compound  space group  case  functional  remark  result
Bi2Ge2S5  P-3m1  -  r²SCAN and r²SCAN+rVV10  has imaginary modes  optical permittivity ε_opt 16.6; optical index n 4.07; n_max − n_min 1.011; reflectivity below the band gap 0.367; optical polarizability 41.8 Å³ per formula unit; highest polar LO phonon frequency 276 cm-1
cubic perovskite SrZrO3  -  conduction electrons  r²SCAN + SOC  -  thermopower at 600 K for a doping level of 1e+18 cm⁻³ -629 μV K⁻¹; thermopower at 600 K for a doping level of 1e+19 cm⁻³ -432 μV K⁻¹; thermopower at 600 K for a doping level of 1e+20 cm⁻³ -242 μV K⁻¹; thermopower at 600 K for a doping level of 1e+21 cm⁻³ -93 μV K⁻¹
ZnInF3  Cmcm  mobile holes (h⁺)  HSE06 + SOC  -  thermopower at 900 K for a doping level of 1e+18 cm⁻³ 33 μV K⁻¹; thermopower at 900 K for a doping level of 1e+19 cm⁻³ 305 μV K⁻¹; thermopower at 900 K for a doping level of 1e+20 cm⁻³ 291 μV K⁻¹; thermopower at 900 K for a doping level of 1e+21 cm⁻³ 81 μV K⁻¹
rhombohedral Bi2Te3  R-3m  calculated at 300 K  r²SCAN+rVV10  -  median speed of heat-carrying phonons along the lowest-κ direction 0.71 km s⁻¹; median phonon lifetime (heat-carrying modes, minimum-κ direction) 46 ps